DFT results

We ran HSE06 on an iridium dopant on an aluminum site (Ir_Al) in sapphire (alumina) (charge -3, spin 1/2, about C1 symmetry, nucleus: O with 3 Al at 1.78 to 1.88 Å, 2.55 Å from the atom with the most spin) (remark: this charge is never the stable one) and found that its principal ¹⁷O hyperfine value (smallest in size) is -12.6 MHz, its principal ¹⁷O hyperfine value (middle in size) is -12.8 MHz, its principal ¹⁷O hyperfine value (largest in size) is -22.5 MHz and its core-polarization part of the isotropic ¹⁷O hyperfine coupling is 2.10 MHz.
When a mercury dopant on a titanium site (Hg_Ti) in tetragonal strontium titanate (charge -1, spin 1/2, about C1 symmetry, nucleus: O with 1 Ti at 1.78 Å, 1 Hg at 2.24 Å and 3 Sr at 2.47 to 2.99 Å, 2.24 Å from the atom with the most spin) is calculated with HSE06 (remark: this charge is never the stable one; some of the distortion may be the host's own), the principal ¹⁷O hyperfine value (smallest in size) is 9.41 MHz, the principal ¹⁷O hyperfine value (middle in size) is 9.53 MHz, the principal ¹⁷O hyperfine value (largest in size) is 11.0 MHz and the core-polarization part of the isotropic ¹⁷O hyperfine coupling is -0.71 MHz.
When Ca on Hf's site next to W on Hf's site in monoclinic HfO2 in P21/c (charge -1, spin 1/2, about C1 symmetry, nucleus: O with 1 W at 2.14 Å and 3 Hf at 2.16 to 2.26 Å, 2.14 Å from the atom with the most spin) is calculated with HSE06, the principal ¹⁷O hyperfine value (smallest in size) is 2.47 MHz, the principal ¹⁷O hyperfine value (middle in size) is 3.80 MHz, the principal ¹⁷O hyperfine value (largest in size) is -8.14 MHz and the core-polarization part of the isotropic ¹⁷O hyperfine coupling is 1.47 MHz.
When an yttrium dopant on a hafnium site (Y_Hf) in ordered Hf₀.₅Zr₀.₅O₂ in Pc (polar orthorhombic phase, Hf and Zr in alternate (001) planes, charge 0, spin 1/2, about C1 symmetry, nucleus: O with 2 Hf at 2.06 to 2.12 Å and 1 Zr at 2.18 Å, 2.7 Å from the atom with the most spin) is calculated with HSE06 (remark: a lower, rearranged state exists; the defect's images may have set the spin's place), the principal ¹⁷O hyperfine value (smallest in size) is 0.83 MHz, the principal ¹⁷O hyperfine value (middle in size) is 1.04 MHz, the principal ¹⁷O hyperfine value (largest in size) is -21.0 MHz and the core-polarization part of the isotropic ¹⁷O hyperfine coupling is 6.10 MHz.
We ran HSE06 on a bismuth dopant on a zirconium site (Bi_Zr) in monoclinic zirconia (charge 0, spin 1/2, about C1 symmetry, nucleus: O with 3 Zr at 2.16 to 2.27 Å and 1 Bi at 2.28 Å, 2.28 Å from the atom with the most spin) (remark: this charge is never the stable one) and found that its principal ¹⁷O hyperfine value (smallest in size) is -10.6 MHz, its principal ¹⁷O hyperfine value (middle in size) is -10.6 MHz, its principal ¹⁷O hyperfine value (largest in size) is -59.1 MHz and its core-polarization part of the isotropic ¹⁷O hyperfine coupling is 13.5 MHz.
We ran HSE06 on the aluminum–fluorine complex (Al_Ti–F_O) in rutile titanium dioxide (charge +1, spin 1/2, about C1 symmetry, nucleus: O with 3 Ti at 1.93 to 1.98 Å, 2.74 Å from the atom with the most spin, mean of 2 alike) and found that its principal ¹⁷O hyperfine value (smallest in size) is 0.10 MHz, its principal ¹⁷O hyperfine value (middle in size) is 0.16 MHz, its principal ¹⁷O hyperfine value (largest in size) is -9.62 MHz and its core-polarization part of the isotropic ¹⁷O hyperfine coupling is 2.55 MHz.
We ran HSE06 on a ruthenium dopant on a germanium site (Ru_Ge) in tetragonal germanium dioxide (charge +1, spin 3/2, about D2h symmetry, nucleus: O with 2 Ge at 1.89 Å and 1 Ru at 1.94 Å, 1.94 Å from the atom with the most spin, mean of 2 alike) and found that its principal ¹⁷O hyperfine value (smallest in size) is 1.36 MHz, its principal ¹⁷O hyperfine value (middle in size) is 4.49 MHz, its principal ¹⁷O hyperfine value (largest in size) is -9.04 MHz and its core-polarization part of the isotropic ¹⁷O hyperfine coupling is 3.49 MHz.
We ran HSE06 on the lithium–nitrogen complex (Li_Mg–N_O) in magnesium oxide (charge 0, spin 1, about C2v symmetry, nucleus: O with 6 Mg at 2.09 to 2.13 Å, 2.96 Å from the atom with the most spin, mean of 4 alike) and found that its principal ¹⁷O hyperfine value (smallest in size) is 0.48 MHz, its principal ¹⁷O hyperfine value (middle in size) is 0.51 MHz, its principal ¹⁷O hyperfine value (largest in size) is -7.96 MHz and its core-polarization part of the isotropic ¹⁷O hyperfine coupling is 2.11 MHz.
We ran HSE06 on Hf on Si's site next to interstitial O in α-quartz SiO2 in P3221 (charge +2, spin 1, about C1 symmetry, nucleus: O with 1 O at 1.22 Å, part of the defect and with the most spin) and found that its principal ¹⁷O hyperfine value (smallest in size) is 72.8 MHz, its principal ¹⁷O hyperfine value (middle in size) is -87.2 MHz, its principal ¹⁷O hyperfine value (largest in size) is -104 MHz and its core-polarization part of the isotropic ¹⁷O hyperfine coupling is 91.4 MHz.
We ran HSE06 on an osmium dopant on a zinc site (Os_Zn) in zinc oxide (charge +3, spin 1/2, about Cs symmetry, nucleus: O with 3 Zn at 1.97 to 2.00 Å and 1 Os at 2.07 Å, 2.07 Å from the atom with the most spin) and found that its principal ¹⁷O hyperfine value (smallest in size) is -2.75 MHz, its principal ¹⁷O hyperfine value (middle in size) is 4.05 MHz, its principal ¹⁷O hyperfine value (largest in size) is 6.24 MHz and its core-polarization part of the isotropic ¹⁷O hyperfine coupling is 0.27 MHz.
We ran HSE06 on a cobalt dopant on a lanthanum site (Co_La) in hexagonal lanthanum oxide (charge -2, spin 1, about C1 symmetry, nucleus: O with 1 Co at 1.91 Å and 3 La at 2.39 to 2.43 Å, 1.91 Å from the atom with the most spin, mean of 2 alike) and found that its principal ¹⁷O hyperfine value (smallest in size) is -0.65 MHz, its principal ¹⁷O hyperfine value (middle in size) is 1.17 MHz, its principal ¹⁷O hyperfine value (largest in size) is -5.43 MHz and its core-polarization part of the isotropic ¹⁷O hyperfine coupling is 1.21 MHz.
When F on O's site next to a vacancy of Y in cubic Y2O3 in Ia-3 (charge -1, spin 1/2, on the Y site with 6 O at a mean 2.28 Å, about C1 symmetry, nucleus: O with 3 Y at 2.15 to 2.21 Å, 3.19 Å from the atom with the most spin) is calculated with HSE06 (remark: this charge is never the stable one), the principal ¹⁷O hyperfine value (smallest in size) is 0.62 MHz, the principal ¹⁷O hyperfine value (middle in size) is 0.84 MHz, the principal ¹⁷O hyperfine value (largest in size) is -11.1 MHz and the core-polarization part of the isotropic ¹⁷O hyperfine coupling is 3.30 MHz.
We ran HSE06 on a manganese dopant on a hafnium site (Mn_Hf) in hafnon (hafnium silicate) (charge -1, spin 2, about C2v symmetry, nucleus: O with 1 Si at 1.63 Å, 1 Mn at 2.10 Å and 1 Hf at 2.21 Å, 2.1 Å from the atom with the most spin, mean of 2 alike) and found that its principal ¹⁷O hyperfine value (smallest in size) is -6.88 MHz, its principal ¹⁷O hyperfine value (middle in size) is -8.03 MHz, its principal ¹⁷O hyperfine value (largest in size) is -9.37 MHz and its core-polarization part of the isotropic ¹⁷O hyperfine coupling is 0.20 MHz.
When a vacancy of Zr in ZrSiO4 in I41/amd (charge -1, spin 1/2, about C1 symmetry, nucleus: O with 1 Si at 1.70 Å and 1 Zr at 2.38 Å, with the most spin) is calculated with HSE06 (remark: this charge is never the stable one; the state is in doubt), the principal ¹⁷O hyperfine value (smallest in size) is 88.6 MHz, the principal ¹⁷O hyperfine value (middle in size) is 92.0 MHz, the principal ¹⁷O hyperfine value (largest in size) is -302 MHz and the core-polarization part of the isotropic ¹⁷O hyperfine coupling is 110 MHz.